DFT results

When a (010) slab of Au<sub>2</sub>O<sub>3</sub> (digold trioxide) (Fdd2) (12.8 Å film) is calculated with r²SCAN, the surface energy is 1.42 J/m2.
We ran DFT-LDA on the (11-20) surface of wurtzite AlP (P63mc) (9.6 Å film) and found that its surface energy is 1.00 J/m2.
When a (11-20) slab of Cs<sub>2</sub>TiCl<sub>3</sub>Br<sub>3</sub> (R3m) (3.7 Å film) is calculated with PET-OMat-S (machine-learned potential), the surface energy is 0.08 J/m2.
When a (110) slab of B19 MgCd (4.1 Å film) is calculated with PET-OMat-S (machine-learned potential), the surface energy is 0.65 J/m2.
We ran GGA-PBEsol on a (110) slab of MgHfN<sub>2</sub> (I-42d) (8.6 Å film) (remark: doubtful: it includes the strain energy of another functional's geometry) and found that its surface energy is 1.89 J/m2.
When a (111) slab of γ-iron disilicide (15.6 Å film) is calculated with WC (remark: doubtful: it includes the strain energy of another functional's geometry), the surface energy is 1.53 J/m2.
When a (001) slab of MgZnO<sub>2</sub> (I4<sub>1</sub>/amd) (8.6 Å film) is calculated with GGA-PBEsol (remark: doubtful: it includes the strain energy of another functional's geometry), the surface energy is 0.91 J/m2.
We ran DFT-LDA on a (110) slab of SrH<sub>2</sub> (strontium dihydride) (Fm-3m) (10.4 Å film) (remark: doubtful: it includes the strain energy of another functional's geometry) and found that its surface energy is 0.59 J/m2.
When a (010) slab of Ta<sub>2</sub>TiVC<sub>4</sub> (C2/m) (6.1 Å film) is calculated with PET-OMAD-S (machine-learned potential), the surface energy is 3.58 J/m2.
When a (100) slab of CdHg<sub>4</sub>Te<sub>5</sub> (I-4m2) (7.1 Å film) is calculated with SevenNet-l3i5 (machine-learned potential), the surface energy is 0.12 J/m2.
When a (100) slab of MgGeO<sub>3</sub> (magnesium metagermanate) (C2/m) (12.4 Å film) is calculated with rigid-ion Morse (force field), the surface energy is 0.71 J/m2.
We ran DFT-LDA on a (010) slab of TaW (Cmme) (4.6 Å film) (remark: doubtful: it includes the strain energy of another functional's geometry) and found that its surface energy is 3.14 J/m2.
We ran PET-OMat-S (machine-learned potential) on a (100) slab of LaGeSn (I-4m2) (6.5 Å film) and found that its surface energy is 0.66 J/m2.
When a (0001) slab of D019 WIr<sub>3</sub> (4.4 Å film) is calculated with MACE-MPA-0 (machine-learned potential), the surface energy is 2.61 J/m2.
When a (001) slab of Sr<sub>2</sub>AgO<sub>4</sub> (I4/mmm) (6.2 Å film) is calculated with MACE-MPA-0 (machine-learned potential), the surface energy is 0.62 J/m2.
We ran AM05 on a (100) slab of LuNi<sub>2</sub>B<sub>2</sub>C (lutetium nickel borocarbide) (I4/mmm) (3.4 Å film) (remark: doubtful: it includes the strain energy of another functional's geometry) and found that its surface energy is 2.61 J/m2.